{"formula": "shorted capacitor of wurtzite Al0.67Sc0.33N (0001) on Ti-ended TiN(111) and under W(110)", "case": "8 cation planes thick, ordered alloy with zigzag chains of the rarer cation, rock-salt TiN and bcc W strained to fit the film, abrupt single-domain model, polarized away from the top interface", "xc": "r2SCAN+rVV10", "remark": "not checked against measurements; the bottom electrode is strained by up to 5.6%", "zero-field out-of-plane polarisation of the structure at the film centre, referenced to the layered hexagonal structure [μC/cm²]": 110.9, "electric displacement at the centre of the film [μC/cm²]": 113.1, "relative change in out-of-plane lattice spacing from bulk to film center at the same in-plane lattice [%]": 0.5}
{"formula": "short-circuited metal-insulator-metal stack (metal: Mo(110), insulator: wurtzite Al₀.₆₇Sc₀.₃₃N(0001))", "case": "8 cation planes thick, ordered alloy with zigzag chains of the rarer cation, bcc Mo strained to fit the film, abrupt single-domain model, with Hf in place of all the outermost cations at its top interface, polarized away from the top interface", "xc": "r2SCAN+rVV10", "remark": "not checked against measurements", "zero-field out-of-plane polarisation of the structure at the film centre, referenced to the layered hexagonal structure [μC/cm²]": 109.2, "electric displacement at the centre of the film [μC/cm²]": 110.6, "relative change in out-of-plane lattice spacing from bulk to film center at the same in-plane lattice [%]": 0.5, "mean cation–anion relative polar displacement along the plane normal in the bulk [Å]": 0.50}